| compound | space group | system | functional | remark | surface energy per unit area [J m⁻²] |
|---|---|---|---|---|---|
| mohite (Cu2SnS3) | - | (010) face, 5.6 Å slab | PET-OMat-S (machine-learned potential) | - | 0.4 |
| tetragonal In1 N2 Y1(001) | I41/amd | 4.7 Å slab | MACE-MPA-0 (machine-learned potential) | - | 0.9 |
| In2NP | P3m1 | (11-20) surface, 3.8 Å film | PET-OMAD-S (machine-learned potential) | - | 0.5 |
| tetragonal Al6 V1 Y1(100) | I4mm | 10.0 Å slab | DFT (LDA) | doubtful: it includes the strain energy of another functional's geometry | 1.5 |
| tetragonal In1 N4 Sc2 Y1(100) | I-4m2 | 11.6 Å slab | DFT-PBEsol | - | 1.1 |
| rhombohedral Ag1 Br1 Ga1 N1(11-20) | R3m | 10.0 Å slab | DFT-PBEsol | - | 0.3 |
| ScGaN2 | P3m1 | (11-20) surface, 8.4 Å film | DFT-PBE | doubtful: it includes the strain energy of another functional's geometry | 1.4 |
| hexagonal Co2 Fe1(11-20) | P-6m2 | 6.1 Å slab | DFT (r2SCAN) | doubtful: it includes the strain energy of another functional's geometry | 2.0 |